Simulation summary

harmonic transition-state theory on optB88-vdW//rev-vdW-DF2 predicts that the reaction CH3CH2OH* → CH3CH2O* + H* on Mo(110) precovered with 5.3 I per nm² (1.12 nm² cell) (remark: the same calculation in rev-vdW-DF2 missed its lab check on clean surfaces' barriers; the layer rearranges into a higher form than its reference, and a lower one may exist; any barrier to entering the layer is left out) has a log10 of the reaction probability per collision from the gas (300 °C, if the layer doesn't block it) of -0.4.
DLPNO-CCSD(T)/CBS//B3LYP-D4 plus ωB97M-V/SMD solvation predicts that the SiH$_{2}$(OH)-H + CH3CO3H reaction (Si–H oxidation, aqueous) (stepwise oxidative pathway, 1 M etchant, 3 added explicit waters) (remark: this method missed its lab check; the change with temperature is unreliable) has a log10 of the Eyring rate per bond in s⁻¹ (80 °C, 1 mol/L of etchant) of -2.2.
r2SCAN+rVV10//rev-vdW-DF2 predicts that on-surface decomposition of Al(CH$_{3}$CH(CH$_{2}$)CH$_{3}$)2F* to Al(CH$_{3}$CH(CH$_{2}$)CH$_{3}$)2* and F* on D0₂₃ ZrAl$_{3}$(110) with Al termination (remark: this method puts whole depositions too far uphill) has a reaction energy (each species adsorbed separately) of 0.22 eV.
DFT-HSE06 predicts that an Al monovacancy next to a Ga-for-Al substitution in aluminum nitride (AlN) (charge 0, spin 3/2, about Cs symmetry, nucleus: Ga with 4 N at 1.92 to 1.95 Å, part of the defect, 3.75 Å from the atom with the most spin) (remark: the isotropic part lacks core polarization) has a principal ⁶⁹Ga hyperfine value (smallest in size) of -24.6 MHz, a principal ⁶⁹Ga hyperfine value (middle in size) of -27.7 MHz and a principal ⁶⁹Ga hyperfine value (largest in size) of -27.8 MHz.
DFT-r2SCAN gives an O atom (bonded to 3 In and 1 Ga; 3.09 Å from the defect) at an O vacancy holding one H (charge +1; as H on metal; the missing O was bonded to 4 In; nearest metals In at 2.0 Å, In at 2.2 Å, In at 2.3 Å, In at 2.6 Å and In at 3.6 Å) in amorphous In-Ga oxide (In:Ga = 2:1) (remark: not checked against measurements; a learned potential made the glass; without the cell's charged background, about 0.2 eV higher per unit of positive charge; with the core hole its sign may differ) an initial-state O 1s binding-energy shift (relative to its element's mean in the defect-free film) of 0.03 eV and an initial-state O 1s binding-energy shift (relative to the same atom without the defect) of 0.03 eV.
r2SCAN+rVV10//rev-vdW-DF2 predicts that cyclo[C(CHCH$_{3}$)CHCHCHCH] on the mixed Ni/Si-terminated (010) surface of NiSi (b < a < c setting) (remark: the same calculation in rev-vdW-DF2 missed its lab check on binding energies) has a harmonic free energy of adsorption at 10 Pa (200 °C) of -2.14 eV, a harmonic free energy of adsorption at 10 Pa (300 °C) of -1.82 eV and a harmonic free energy of adsorption at 10 Pa (400 °C) of -1.50 eV.
DFT-HSE06 gives an O monovacancy next to a S-for-O substitution in low quartz (SiO$_{2}$) (charge +1, spin 1/2, about C1 symmetry, nucleus: S with 2 Si at 2.10 Å, part of the defect, 2.1 Å from the atom with the most spin) (remark: this charge is never the stable one; the isotropic part lacks core polarization) an isotropic ³³S hyperfine coupling a of 62.3 MHz and an axial ³³S hyperfine coupling b (A∥ = a + 2b) of 10.8 MHz.
DFT (LDA) predicts that rock salt-type AlN:Ga,Y (8.33% Ga, 8.33% Y, relative to all cations) (fully relaxed, single Al$_{40}$Ga$_{4}$Y$_{4}$N$_{48}$ SQS) (remark: not checked against measurements) has a lattice constant a of 4.120 Å.
DFT-r2SCAN predicts that an O vacancy near the interface of Al2O3 on In0.5Ga0.5As(110) (3.3 Å into the amorphous Al2O3 from interface 2, the lower (110) face of In0.5Ga0.5As against Al2O3, at a site bonded to 3 Al) (remark: one site in one model; shallow levels aren't counted) has a stable charge across the gap of In0.5Ga0.5As of 0.00 e.
r2SCAN+rVV10 gives a single Cr adatom on the Au(100) surface (remark: this method missed its lab check on metal adatoms) an adsorption energy from the free atom (negative if bound) of -2.960 eV.
LAK on r2SCAN geometries predicts that an O atom (bonded to 2 In and 2 Zn; 2.99 Å from the defect) at an O vacancy holding one H (charge +1; as H on metal; the missing O was bonded to 2 Ga and 1 Zn; nearest metals Ga at 1.7 Å, Zn at 2.2 Å, Ga at 2.9 Å, Ga at 3.0 Å and Zn at 3.3 Å) in amorphous In-Ga-Zn oxide (In:Ga:Zn = 1:2:1) (remark: such values missed their lab check; a learned potential made the glass; includes a lasting rearrangement of the glass; the sign means little, as η is near 1) has a quadrupole coupling C_Q of ¹⁷O of 1.61 MHz.
harmonic transition-state theory on r2SCAN+rVV10//rev-vdW-DF2 predicts that SiH$_{3}$CH$_{3}$* → CH$_{3}$* + SiH$_{3}$* on tetragonal MoSi$_{2}$(112) (Si-terminated) with 12.1 O/nm² preadsorbed (slab area 1.24 × 10⁻¹⁴ cm² per cell) (remark: the same calculation in rev-vdW-DF2 missed its lab check on clean surfaces' barriers; the layer has a lower arrangement that the search missed; the surface itself rearranges; may include a further rebuilding of the surface; only an estimate, as no saddle converged) has a log10 of the reaction probability per collision from the gas (300 °C, if the layer doesn't block it) of -9.3.